DFT results

formula  case  theory  result
aqueous [Ge(C4H3O6)(OH)3]²⁻ ion  trigonal bipyramidal, singlet, ligand bound by 1 alcohol O and 1 carboxyl O, protonated at alcohol O; ligand, in any protonation state: L-tartrate  B3LYP-D4/C-PCM with no outer waters  bond length from Ge to the ligand's alcohol O 1.817 Å; bond length from Ge to the ligand's carboxyl O 2.027 Å; shortest bond length from Ge to hydroxide 1.806 Å; longest bond length from Ge to hydroxide 1.839 Å
[Ge(C2H2O3)(OH)2(H2O)] in water  trigonal bipyramidal, singlet, ligand bound by 1 alcohol O and 1 carboxyl O; ligand, in any protonation state: glycolate  B3LYP-D4/C-PCM with no outer waters  bond length from Ge to the ligand's alcohol O 1.801 Å; bond length from Ge to the ligand's carboxyl O 1.904 Å; bond length from Ge to hydroxide 1.778 Å; bond length from Ge to water 2.094 Å